{"compound": "SiGe (F-43m) with Mn replacing 1.56% of the Ge atoms (3.7×10²⁰ cm⁻³)", "system": "periodically doped ordered alloy, neutral impurities, r2SCAN cell parameters from before doping, excluding SOC", "method": "LAK on r2SCAN geometries", "remark": "not checked against measurements; its carriers are neither clearly free nor bound", "shift of the conduction band edge on doping (aligned at the host's cores) [eV]": 0.005, "spectral weight kept by the conduction band edge [%]": 87, "share of the conduction band edge on Mn [%]": 12, "spin splitting of the conduction band edge (minority minus majority) [eV]": -0.085}
{"compound": "AlP (F-43m) with Si replacing 1.56% of the P atoms (3.8×10²⁰ cm⁻³)", "system": "neutral impurities periodically arranged on sites of -43m symmetry, undoped crystal's r2SCAN cell dimensions, no spin-orbit interaction", "method": "TASK on r2SCAN geometries", "remark": "not checked against measurements; another form is close in energy, and other methods may prefer it; its carriers are neither clearly free nor bound", "shift of the conduction band edge on doping (aligned at the host's cores) [eV]": 0.013, "spectral weight kept by the conduction band edge [%]": 100, "share of the conduction band edge on Si [%]": 0.5, "spin splitting of the conduction band edge (minority minus majority) [eV]": 0.003}
{"compound": "2H-WSe2 (P63/mmc) with Ti on 12.5% of the W sites (2.0×10²¹ cm⁻³)", "system": "bulk layered crystal, periodic array of neutral dopants, at the undoped r2SCAN+rVV10 lattice, no spin-orbit coupling", "method": "r2SCAN on r2SCAN+rVV10 geometries", "remark": "not checked against measurements; its carriers are neither clearly free nor bound", "shift of the conduction band edge on doping (aligned at the host's cores) [eV]": 0.135, "spectral weight kept by the conduction band edge [%]": 93, "share of the conduction band edge on Ti [%]": 5.3}
{"compound": "Te-site-doped 2H-MoTe2 (P63/mmc) with an atomic ratio N/(Te + N) of 1.56% (4.1×10²⁰ cm⁻³)", "system": "bulk layered host at its undoped r2SCAN+rVV10 lattice constants, regularly spaced neutral dopants, without spin-orbit effects", "method": "TASK on r2SCAN+rVV10 geometries", "remark": "not checked against measurements; its carriers are neither clearly free nor bound", "shift of the conduction band edge on doping (aligned at the host's cores) [eV]": 0.046, "spectral weight kept by the conduction band edge [%]": 88, "share of the conduction band edge on N [%]": 0.1, "spin splitting of the conduction band edge (minority minus majority) [eV]": 0.024}